DFT results

formula & case & functional & remark & lattice heat conductivity for 1 × 10¹⁷ defects per cubic centimetre at 300 K [W/m·K] & lattice component of the thermal conductivity at 300 K with 1 × 10¹⁸ defects per cm³ [W/m·K] & phononic thermal conductivity at 300 K with 1 × 10¹⁹ defects per cubic centimetre [W/m·K] & phonon thermal conductivity at 300 K and a defect density of 1 × 10²⁰ cm⁻³ [W/m·K] & lattice part of the thermal conductivity at 300 K with 1 × 10²¹ defects per cm³ [W/m·K] \\
\hline
3C-silicon carbide & Be_C, +4 charge state, Be relaxes to an interstitial-like position next to the vacated site, phonon scattering by free carriers not included & HSE06 (partly with r²SCAN force constants) + T-matrix and Boltzmann transport & the same calculation in r2SCAN missed its lab check on dopants that give free carriers; the defect's scattering is probably a little low; may not be converged in the phonon mesh; from a small supercell, whose images affect the defect strongly & 539 & 522 & 423 & 232 & 101 \\